First-principles data

Within DFT (PBEsol), In1 Li1 P3 Ta1 (Ama2) is found to have a V/N of 22.0 Å^3/atom. Within SevenNet-0 (machine-learned potential), Ge1 O6 Si2 (C222) is found to have a V/N of 14.9 Å^3/atom.